{"compound": "the reaction CH3C* → CH2C* + H* on Mo(321)", "method": "harmonic transition-state theory on r²SCAN+rVV10//rev-vdW-DF2", "remark": "the same calculation in rev-vdW-DF2 missed its lab check on barriers", "log10 of the forward rate constant in s⁻¹ at 200 °C": 11.1, "log10 of the forward rate constant in s⁻¹ at 300 °C": 11.4, "log10 of the forward rate constant in s⁻¹ at 400 °C": 11.7, "log10 of the reverse rate constant in s⁻¹ at 300 °C, per site at unit coverages": 4.5}
{"compound": "Al(CH3)(ad) + H(ad) → Al(ad) + CH4(ad) on Al/Co-terminated CoAl(110)", "method": "harmonic transition-state theory on RPBE//rev-vdW-DF2", "remark": "a lower path, on which other bonds change too, may exist", "log₁₀(k_1/s⁻¹), forward step, per site with θ = 1 for each adsorbed reactant, T = 200 °C": -10.1, "log₁₀(k_1/s⁻¹), forward step, per site with θ = 1 for each adsorbed reactant, T = 300 °C": -6.2, "log₁₀(k_1/s⁻¹), forward step, per site with θ = 1 for each adsorbed reactant, T = 400 °C": -3.4, "log10 of the reverse rate constant in s⁻¹ at 300 °C, per site at unit coverages": 1.5}
{"compound": "Ru(CO)4* + O* → Ru(CO)3* + CO2* on Ru(0001)", "method": "harmonic transition-state theory on rev-vdW-DF2", "remark": "this method missed its lab check on barriers; only an estimate, as no saddle converged", "log₁₀(k_1/s⁻¹), forward step, per site with θ = 1 for each adsorbed reactant, T = 200 °C": -4.8, "log₁₀(k_1/s⁻¹), forward step, per site with θ = 1 for each adsorbed reactant, T = 300 °C": -1.5, "log₁₀(k_1/s⁻¹), forward step, per site with θ = 1 for each adsorbed reactant, T = 400 °C": 0.8, "log10 of the reverse rate constant in s⁻¹ at 300 °C, per site at unit coverages": 6.5}
{"compound": "reaction CCO* → CO* + C* on Ir(111) precovered with 3.9 CO per nm²", "system": "slab area 1.03 × 10⁻¹⁴ cm² per cell", "method": "harmonic transition-state theory on RPBE//rev-vdW-DF2", "log10 of the forward rate constant in s⁻¹ at 200 °C": 5.6, "log10 of the forward rate constant in s⁻¹ at 300 °C": 6.8, "log10 of the forward rate constant in s⁻¹ at 400 °C": 7.7, "log10 of the reverse rate constant in s⁻¹ at 300 °C, per site at unit coverages": 2.9}
{"compound": "the reaction CCN* → CN* + C* on Co/Si-terminated CoSi(100)", "method": "harmonic transition-state theory on rev-vdW-DF2", "remark": "this method missed its lab check on barriers", "log10 of the forward rate constant in s⁻¹ at 200 °C": -4.0, "log10 of the forward rate constant in s⁻¹ at 300 °C": -0.9, "log10 of the forward rate constant in s⁻¹ at 400 °C": 1.3}
{"compound": "dissociation of adsorbed CH3CH2CH2 into CH3CHCH2* and H* on Al-terminated θ-CuAl2(001)", "method": "harmonic transition-state theory on r²SCAN+rVV10//rev-vdW-DF2", "remark": "the same calculation in rev-vdW-DF2 missed its lab check on barriers", "log10 of the forward rate constant in s⁻¹ at 200 °C": 2.0, "log10 of the forward rate constant in s⁻¹ at 300 °C": 3.9, "log10 of the forward rate constant in s⁻¹ at 400 °C": 5.3, "log10 of the reverse rate constant in s⁻¹ at 300 °C, per site at unit coverages": 4.4}
{"compound": "surface reaction C2H6* → C2H5* + H* on the Al-terminated γ-TiAl(110) surface", "method": "harmonic transition-state theory on optB88-vdW//rev-vdW-DF2", "remark": "the same calculation in rev-vdW-DF2 missed its lab check on barriers", "log10 of the forward rate constant in s⁻¹ at 200 °C": -3.2, "log10 of the forward rate constant in s⁻¹ at 300 °C": -0.7, "log10 of the forward rate constant in s⁻¹ at 400 °C": 1.1, "log10 of the reactive sticking probability at 300 °C": -12.6}
{"compound": "SiBr2I2(ads) → SiBr2I(ads) + I(ads) on hexagonal MoSi2(10-11) (Si termination)", "method": "harmonic transition-state theory on rev-vdW-DF2", "remark": "this method missed its lab check on barriers; the surface itself rearranges; no saddle, as the path falls straight to the products", "log10 of the forward rate constant in s⁻¹ at 200 °C": 11.9, "log10 of the forward rate constant in s⁻¹ at 300 °C": 12.1, "log10 of the forward rate constant in s⁻¹ at 400 °C": 12.2, "log10 of the reverse rate constant in s⁻¹ at 300 °C, per site at unit coverages": -0.6, "log10 of the reactive sticking probability at 300 °C": -0.3}
{"compound": "the reaction CHNH* → CH* + NH* on Al/Ni-terminated NiAl(110)", "method": "harmonic transition-state theory on RPBE//rev-vdW-DF2", "log10 of the forward rate constant in s⁻¹ at 200 °C": 3.7, "log10 of the forward rate constant in s⁻¹ at 300 °C": 5.3, "log10 of the forward rate constant in s⁻¹ at 400 °C": 6.5, "log10 of the reverse rate constant in s⁻¹ at 300 °C, per site at unit coverages": 2.0}
{"compound": "the reaction AlBr2Cl* → AlBrCl* + Br* on Al-terminated Al3Ta(110)", "method": "harmonic transition-state theory on r²SCAN+rVV10//rev-vdW-DF2", "remark": "the same calculation in rev-vdW-DF2 missed its lab check on barriers", "log10 of the forward rate constant in s⁻¹ at 200 °C": 7.3, "log10 of the forward rate constant in s⁻¹ at 300 °C": 8.3, "log10 of the forward rate constant in s⁻¹ at 400 °C": 9.0, "log10 of the reverse rate constant in s⁻¹ at 300 °C, per site at unit coverages": 11.4, "log10 of the reactive sticking probability at 300 °C": 0.0}
{"compound": "SiH4* dissociation into SiH3* + H* on the Rh(111) surface at an acac coverage of 1.9 nm⁻²", "system": "1.57 nm² cell, acac: acetylacetonate", "method": "harmonic transition-state theory on r²SCAN+rVV10//rev-vdW-DF2", "remark": "the same calculation in rev-vdW-DF2 missed its lab check on clean surfaces' barriers; an adsorbed state may be short-lived; it may split as it lands; the saddle is mainly another motion than the bond's breaking; the slab's lower magnetic state isn't used", "log10 of the forward rate constant in s⁻¹ at 200 °C": 12.2, "log10 of the forward rate constant in s⁻¹ at 300 °C": 12.2, "log10 of the forward rate constant in s⁻¹ at 400 °C": 12.2}
{"compound": "the reaction TiCpCl2* → TiCpCl* + Cl* on Si-terminated C49-TiSi2(021) (axes a < c < b)", "method": "harmonic transition-state theory on r²SCAN+rVV10//rev-vdW-DF2", "remark": "the same calculation in rev-vdW-DF2 missed its lab check on barriers; the surface itself rearranges; a much lower path may exist", "log10 of the forward rate constant in s⁻¹ at 200 °C": 2.7, "log10 of the forward rate constant in s⁻¹ at 300 °C": 4.6, "log10 of the forward rate constant in s⁻¹ at 400 °C": 5.9, "log10 of the reverse rate constant in s⁻¹ at 300 °C, per site at unit coverages": 3.3}
{"compound": "SiBr3(a) → SiBr2(a) + Br(a) on the Si-terminated (10-12) face of NbSi2", "method": "harmonic transition-state theory on rev-vdW-DF2", "remark": "this method missed its lab check on barriers; no saddle was found on the path", "log10 of the forward rate constant in s⁻¹ at 200 °C": 12.1, "log10 of the forward rate constant in s⁻¹ at 300 °C": 12.4, "log10 of the forward rate constant in s⁻¹ at 400 °C": 12.5, "log10 of the reverse rate constant in s⁻¹ at 300 °C, per site at unit coverages": 8.6}
{"compound": "elementary step cyclo[CCCH2CHCCCHCH]* → cyclo[CCCHCHCCCHCH]* + H* on the Al/Ir-terminated IrAl(110) surface", "method": "harmonic transition-state theory on rev-vdW-DF2", "remark": "this method missed its lab check on barriers", "log10 of the forward rate constant in s⁻¹ at 200 °C": 2.5, "log10 of the forward rate constant in s⁻¹ at 300 °C": 4.4, "log10 of the forward rate constant in s⁻¹ at 400 °C": 5.7, "log10 of the reverse rate constant in s⁻¹ at 300 °C, per site at unit coverages": 1.8}
{"compound": "the reaction CHCHCHCHCH* → CHCHCHCHC* + H* on W(110)", "method": "harmonic transition-state theory on optB88-vdW//rev-vdW-DF2", "remark": "the same calculation in rev-vdW-DF2 missed its lab check on barriers", "log10 of the forward rate constant in s⁻¹ at 200 °C": 10.2, "log10 of the forward rate constant in s⁻¹ at 300 °C": 10.8, "log10 of the forward rate constant in s⁻¹ at 400 °C": 11.2, "log10 of the reverse rate constant in s⁻¹ at 300 °C, per site at unit coverages": 4.6}
{"compound": "splitting of surface-bound Ta(CH3O)2(NH) into surface-bound Ta(CH3O)(NH) and CH3O on the nitrogen-terminated (10-11) face of the epsilon phase of TaN", "method": "harmonic transition-state theory on RPBE//rev-vdW-DF2", "remark": "an earlier saddle may be higher", "log10 of the forward rate constant in s⁻¹ at 200 °C": 0.6, "log10 of the forward rate constant in s⁻¹ at 300 °C": 2.9, "log10 of the forward rate constant in s⁻¹ at 400 °C": 4.4, "log10 of the reverse rate constant in s⁻¹ at 300 °C, per site at unit coverages": 2.7}
{"compound": "transformation of surface-bound Mo(NH2)Cl5 into surface-bound Mo(HCl)(NH)Cl4 on the Mo/N-terminated (001) facet of β-phase Mo2N", "method": "harmonic transition-state theory on RPBE//rev-vdW-DF2", "remark": "only an estimate, as no saddle converged; further bonds break past the saddle", "log10 of the forward rate constant in s⁻¹ at 200 °C": -4.6, "log10 of the forward rate constant in s⁻¹ at 300 °C": -1.4, "log10 of the forward rate constant in s⁻¹ at 400 °C": 0.9, "log10(k_rev/s⁻¹) at 300 °C": 2.7}